{"formula": "CaNi4SbAs2", "sg": "P4/mmm, no. 123", "xc": "r2SCAN", "minimum Ni–As interatomic distance [Å]": 2.32, "minimum Ni–Sb interatomic distance [Å]": 2.52, "minimum Ca–Ni interatomic distance [Å]": 3.15}
{"formula": "Sc2InSi", "sg": "Amm2, no. 38", "xc": "r2SCAN", "colour parameter L*": 74, "color coordinate a*": -3, "b* (CIELAB color)": 5, "chroma (C*ab)": 5}
{"formula": "Ca11SnSb9", "sg": "Iba2, no. 45", "xc": "r2SCAN+rVV10", "EF-referenced center of mass of the occupied Sb 5p partial DOS [eV]": -2.62}
{"formula": "C10H10N6", "sg": "P-1, no. 2", "xc": "r2SCAN+rVV10 shifted to the HSE06 gap", "energy at which direct absorption first reaches 1 per micrometre [eV]": 5.52, "theoretical absorption threshold measured from the band-gap energy [eV]": 0.01, "energy at which direct absorption first reaches 10 per micrometre [eV]": 5.57, "α_direct at λ = 589 nm [per μm]": 0.00, "photovoltaic efficiency limit of a 0.5 μm film from direct optical transitions [%]": 0.0}